Calculated properties

formula  functional  Cu–C distance in the transition state, breaking bond [Å]  rigid-slab imaginary frequency at the first-order saddle point, given as a positive number [cm-1]  net Bader charge of the adsorbate at the transition state [e]  ΔZPE‡ (forward) [eV]
CH3CH(CH2)CH3 elimination step Cu(CH3CH(CH2)CH3)* ⟶ Cu* + CH3CH(CH2)CH3* on an η2-CuAl(001) slab with mixed Al/Cu termination (lattice axes b < c < a)  rev-vdW-DF2  3.30  51  -1.29  0.01